Calculated properties

The band of the wag of CH2 bonded to C and Si (mixed with the rock of CH3 bonded to C; one mode per cell) at the reacting site after the step Si-H* + Si(nPr)(OMe)3 → Si-Si(nPr)(OMe)2* + MeOH on Si(100)-(2×1), with one H on each dimer atom (1.2 nm² cell) was studied in r2SCAN+rVV10 (remark: the product may have lower forms), where its harmonic wavenumber equals 1209 cm^-1 and its harmonic wavenumber after deuteration (H → D) equals 1008 cm^-1.